With RPBE on r2SCAN+rVV10 geometries, we obtain for a single Mo atom on unsupported monolayer hexagonal BN with one B vacancy at 6% equibiaxial tensile strain (remark: not checked against measurements; leaving the opening costs more) a barrier to pass through the sheet from where it lands of 0.60 eV.

Calculations on one Ir atom on free-standing pristine monolayer h-BN, at 4% biaxial tension with rev-vdW-DF2 on r2SCAN+rVV10 geometries (remark: not checked against measurements) yield a barrier to pass through the sheet from where it lands of 3.55 eV.

With HSE06+rVV10 on r2SCAN+rVV10 geometries, we obtain for one aluminum atom on a free-standing, defect-free graphene sheet (remark: not checked against measurements) a barrier to pass through the sheet from where it lands of 9.14 eV.

With RPBE on r2SCAN+rVV10 geometries, we obtain for single Mg atom on freestanding pristine monolayer TiS2 in the 1T phase (remark: not checked against measurements) a barrier to pass through the sheet from where it lands of 2.62 eV.

Calculations on one Mn atom on free-standing monolayer h-BN with a 21.8° tilt boundary of pentagons and heptagons, with N-N bonds with rev-vdW-DF2 on r2SCAN+rVV10 geometries (remark: not checked against measurements; a trap on the path costs more to leave; from below, a trap on the path costs more to leave) yield a barrier to pass through the sheet from where it lands (from above) of 0.97 eV and a barrier to pass through the sheet from where it lands (from below) of 0.91 eV.

With r2SCAN+rVV10, we obtain for a single Co adatom on free-standing graphene with a divacancy whose reconstruction gives three five-membered and three seven-membered rings (remark: not checked against measurements) a barrier to pass through the sheet from where it lands of 1.94 eV.

With rev-vdW-DF2 on r2SCAN+rVV10 geometries, we obtain for one Cd adatom on free-standing monolayer h-BN with a four-atom hole (one N and its three neighbours) whose 6 rim atoms each carry one H (remark: not checked against measurements) a barrier to pass through the sheet from where it lands of 2.24 eV.

Calculations on lone Pb atom on a substrate-free pristine GaS single layer with HSE06+rVV10 on r2SCAN+rVV10 geometries (remark: not checked against measurements; assumes that the spin changes freely) yield a barrier to pass through the sheet from where it lands of 2.71 eV.

Calculations on single Ag atom on free-standing monolayer 1H-MoSe2 with a V_MoSe3 vacancy complex (one Mo and three neighbouring Se, cut from the upper face) with rev-vdW-DF2 on r2SCAN+rVV10 geometries (remark: not checked against measurements; leaving the opening costs more) yield a barrier to pass through the sheet from where it lands (from above) of 0.23 eV, a barrier to pass through the sheet from where it lands (from below) of 0.13 eV and a barrier to pass through the sheet from its deepest site of 0.24 eV.

Calculations on a single Ru adatom on freestanding graphene with a trivacancy (V3) with RPBE on r2SCAN+rVV10 geometries (remark: not checked against measurements; leaving the opening costs more) yield a barrier to pass through the sheet from where it lands of 0.56 eV.

Calculations on lone rhenium atom on a free-standing one-layer h-BN membrane with a 21.8° pentagon/heptagon tilt grain boundary of the B-B bonded type with RPBE on r2SCAN+rVV10 geometries (remark: not checked against measurements; assumes that the spin changes freely) yield a barrier to pass through the sheet from where it lands (from above) of 1.86 eV and a barrier to pass through the sheet from where it lands (from below) of 1.50 eV.

Calculations on one Ru atom on free-standing pristine monolayer GaS with r2SCAN+rVV10 (remark: not checked against measurements; a trap on the path costs more to leave; the highest hop lies on one face, not in the crossing) yield a barrier to pass through the sheet from where it lands of 0.04 eV.

Calculations on one Al atom on free-standing pristine monolayer h-BN with rev-vdW-DF2 on r2SCAN+rVV10 geometries (remark: not checked against measurements) yield a barrier to pass through the sheet from where it lands of 5.66 eV.

Calculations on one Ta adatom on defective free-standing monolayer 1T-PtSe2 (one Pt vacancy) with HSE06+rVV10 on r2SCAN+rVV10 geometries (remark: not checked against measurements; may not be converged; the atom pulls one of the sheet's from its place; from below, a trap on the path costs more to leave) yield a barrier to pass through the sheet from where it lands (from above) of 3.84 eV and a barrier to pass through the sheet from where it lands (from below) of 1.01 eV.

Calculations on single Au atom on freestanding pristine monolayer TiS2 in the 1T phase with RPBE on r2SCAN+rVV10 geometries (remark: not checked against measurements) yield a barrier to pass through the sheet from where it lands of 2.11 eV.

Calculations on one Li atom on suspended single-layer 1H-WS2 containing one W vacancy with r2SCAN+rVV10 (remark: not checked against measurements; a trap on the path costs more to leave; leaving the opening costs more) yield a barrier to pass through the sheet from where it lands of 0.04 eV.

Calculations on lone Na atom on a substrate-free pristine GaSe single layer with rev-vdW-DF2 on r2SCAN+rVV10 geometries (remark: not checked against measurements) yield a barrier to pass through the sheet from where it lands of 1.78 eV.

Calculations on single Mo atom on free-standing graphene with a six-atom vacancy (one ring removed) whose 6 edge atoms are each terminated by one H with HSE06+rVV10 on r2SCAN+rVV10 geometries (remark: not checked against measurements; assumes that the spin changes freely) yield a barrier to pass through the sheet from where it lands of 3.37 eV.

With RPBE on r2SCAN+rVV10 geometries, we obtain for one Cr atom on suspended single-layer 1H-MoS2 with two adjacent S2 double vacancies, each an empty column (remark: not checked against measurements; assumes that the spin changes freely) a barrier to pass through the sheet from where it lands of 1.80 eV.

With r2SCAN+rVV10, we obtain for isolated Sn atom on free-standing monolayer 1H-MoS2 with one ring bounded by three vacant S columns (remark: not checked against measurements; leaving the opening costs more) a barrier to pass through the sheet from where it lands of 2.00 eV.

With r2SCAN+rVV10, we obtain for one Cd atom on free-standing pristine monolayer 1H-MoTe2 (remark: not checked against measurements; assumes that the spin changes freely) a barrier to pass through the sheet from where it lands of 3.10 eV.

Calculations on one Zr atom on a perfect, vacancy-free 1H-NbS2 ML sheet (freestanding) with r2SCAN+rVV10 on rev-vdW-DF2 geometries (remark: not checked against measurements; noisy, as this method makes the sheet falsely magnetic) yield a barrier to pass through the sheet from where it lands of 3.64 eV.

With HSE06+rVV10 on r2SCAN+rVV10 geometries, we obtain for lone vanadium atom on a free-standing one-layer 1H-MoS2 membrane with one missing S atom in the top face (remark: not checked against measurements) a barrier to pass through the sheet from where it lands (from above) of 3.72 eV and a barrier to pass through the sheet from where it lands (from below) of 2.30 eV.

Calculations on one W atom on suspended single-layer 1H-MoS2 with two adjacent S2 double vacancies, each an empty column with r2SCAN+rVV10 (remark: not checked against measurements; leaving the opening costs more) yield a barrier to pass through the sheet from where it lands of 1.74 eV and a barrier to pass through the sheet from its deepest site of 2.09 eV.

With r2SCAN+rVV10 on rev-vdW-DF2 geometries, we obtain for single K atom on free-standing monolayer 1H-TaS2 with one S of the top layer substituted by O (remark: not checked against measurements; noisy, as this method makes the sheet falsely magnetic) a barrier to pass through the sheet from where it lands (from above) of 8.26 eV and a barrier to pass through the sheet from where it lands (from below) of 8.05 eV.

Calculations on lone Au atom on a substrate-free pristine InSe single layer with RPBE on r2SCAN+rVV10 geometries (remark: not checked against measurements; may not be converged; a trap on the path costs more to leave) yield a barrier to pass through the sheet from where it lands of 0.78 eV.

Calculations on one strontium atom on a free-standing, defect-free graphene sheet with RPBE on r2SCAN+rVV10 geometries (remark: not checked against measurements; assumes that the spin changes freely) yield a barrier to pass through the sheet from where it lands of 12.07 eV.

With r2SCAN+rVV10, we obtain for one In atom on free-standing monolayer 1T-HfSe2 with one Se vacancy in the upper face (remark: not checked against measurements; assumes that the spin changes freely) a barrier to pass through the sheet from where it lands (from above) of 3.01 eV and a barrier to pass through the sheet from where it lands (from below) of 2.68 eV.

With HSE06+rVV10 on r2SCAN+rVV10 geometries, we obtain for one potassium atom on a suspended hexagonal BN single layer with a four-atom nanopore centred on a missing B site, its three neighbours also missing (remark: not checked against measurements) a barrier to pass through the sheet from where it lands of 2.52 eV.

Calculations on one Pt atom on free-standing monolayer 1H-WSe2 with O in place of one Se of the upper face with r2SCAN+rVV10 (remark: not checked against measurements) yield a barrier to pass through the sheet from where it lands (from above) of 2.24 eV and a barrier to pass through the sheet from where it lands (from below) of 2.47 eV.

With r2SCAN+rVV10 on rev-vdW-DF2 geometries, we obtain for one Al atom on a perfect, vacancy-free 1H-TaS2 ML sheet (freestanding) (remark: not checked against measurements; noisy, as this method makes the sheet falsely magnetic) a barrier to pass through the sheet from where it lands of 3.49 eV.

Calculations on lone bismuth atom on a free-standing one-layer 1H-WS2 membrane with one missing S atom in the top face with HSE06+rVV10 on r2SCAN+rVV10 geometries (remark: not checked against measurements) yield a barrier to pass through the sheet from where it lands (from above) of 9.33 eV and a barrier to pass through the sheet from where it lands (from below) of 6.52 eV.